Computed values

Formula, Symmetry, Case, Theory, Remark, Result
ordered HfAuIn₀.₅Ga₀.₅, "R3m, no. 160", "(1,1) superlattice", PBEsol, -, hole conductivity effective mass (directional harmonic mean) 0.726 m0; Hill shear modulus 56.87 GPa; E_VRH 149.2 GPa; polycrystalline Poisson's ratio ν (Hill average) 0.312; v_L (polycrystal) 4.077 km s⁻¹; polycrystalline shear wave velocity 2.132 km s⁻¹
ordered Zr₀.₅Ti₀.₅GeO₄, "I-4m2, no. 119", "(1,1) superlattice", r2SCAN, doubtful, hole conductivity effective mass (directional harmonic mean) 2.267 m0
ordered AlSiSb₀.₅P₀.₅, "Pm, no. 6", "(1,1) superlattice", PBEsol, -, hole conductivity effective mass (directional harmonic mean) 0.254 m0
MgPb₂SnSe₂S₂, "Cm, no. 8", "(1,1) superlattice", r2SCAN, -, hole conductivity effective mass (directional harmonic mean) 0.233 m0